Simulation summary

[r²SCAN] lithium magnesium hydride Li2MgH4 (No. 55): quadrupole coupling size (Mg) = 3.61 MHz, highest NQR line (Mg) = 1.06 MHz
[r2SCAN+rVV10] Tl2AsHS4 (P1): quadrupole coupling size (H) = 0.134 MHz, highest NQR line (H) = 0.104 MHz
[r2SCAN+rVV10] potassium magnesium rhodium chloride KMgRhCl6 (No. 149): quadrupole coupling size (Mg) = 1.45 MHz, highest NQR line (Mg) = 0.436 MHz, field gradient Vzz (Rh) = 0.68 ×10²¹ V/m², field gradient's asymmetry (Rh) = 0.00, field gradient Vzz (Cl) = 17.4 ×10²¹ V/m², field gradient's asymmetry (Cl) = 0.50
[r²SCAN] Fe2Ru4GaAl intermetallic (No. 123): quadrupole coupling size (Ga) = 1.44 MHz, highest NQR line (Ga) = 0.743 MHz, field gradient Vzz (Al) = 0.11 ×10²¹ V/m², field gradient's asymmetry (Al) = 0.61, quadrupole coupling size (Al) = 0.401 MHz, highest NQR line (Al) = 0.113 MHz
[r²SCAN] Ti9ZnIn2 intermetallic (No. 123): quadrupole coupling size (In) = 1.30 MHz, highest NQR line (In) = 0.217 MHz
[r2SCAN+U] GdCrTeO6 (No. 163): quadrupole coupling size (Cr) = 3.34 MHz, highest NQR line (Cr) = 1.67 MHz, field gradient Vzz (Te) = 3.05 ×10²¹ V/m², field gradient's asymmetry (Te) = 0.04, field gradient Vzz (O) = 9.67 ×10²¹ V/m², field gradient's asymmetry (O) = 0.68
[r²SCAN] Y3Mg2Pd2 intermetallic (No. 65): quadrupole coupling size (Pd) = 151 MHz, highest NQR line (Pd) = 40.5 MHz
[r²SCAN] MgVPd4 intermetallic (No. 123): quadrupole coupling size (V) = 3.55 MHz, highest NQR line (V) = 0.737 MHz
[r²SCAN] GdVOSe2 (C2/m): quadrupole coupling size (O) = 1.35 MHz, highest NQR line (O) = 0.384 MHz
[r²SCAN] Mg3RuRh2Ga3 intermetallic (No. 189): quadrupole coupling size (Ga) = 31.9 MHz, highest NQR line (Ga) = 17.3 MHz
[r²SCAN] zirconium niobium nitride ZrNb2N (No. 129): quadrupole coupling size (N) = 0.906 MHz, highest NQR line (N) = 0.679 MHz
[r²SCAN] Ca2PdZn2 (C2/c): quadrupole coupling size (Pd) = 21.6 MHz, highest NQR line (Pd) = 6.23 MHz, field gradient Vzz (Zn) = 5.40 ×10²¹ V/m², field gradient's asymmetry (Zn) = 0.44, quadrupole coupling size (Zn) = 15.9 MHz, highest NQR line (Zn) = 4.62 MHz
[r²SCAN] NaVTeO6 (P-31c): quadrupole coupling size (V) = 1.13 MHz, highest NQR line (V) = 0.241 MHz, field gradient Vzz (Te) = 1.68 ×10²¹ V/m², field gradient's asymmetry (Te) = 0.00, field gradient Vzz (O) = 7.98 ×10²¹ V/m², field gradient's asymmetry (O) = 0.35
[r2SCAN+U] calcium cobalt oxide CaCoO3 (No. 11): quadrupole coupling size (Co) = 134 MHz, highest NQR line (Co) = 28.6 MHz
[r²SCAN] hafnium tantalum antimonide Hf3TaSb (No. 12): quadrupole coupling size (Sb) = 139 MHz, highest NQR line (Sb) = 41.6 MHz
[r2SCAN+rVV10] cesium scandium chloride CsScCl3 (No. 194): quadrupole coupling size (Sc) = 25.9 MHz, highest NQR line (Sc) = 5.55 MHz, field gradient Vzz (Cl) = -2.38 ×10²¹ V/m², field gradient's asymmetry (Cl) = 0.80, quadrupole coupling size (Cl) = 4.71 MHz, highest NQR line (Cl) = 2.59 MHz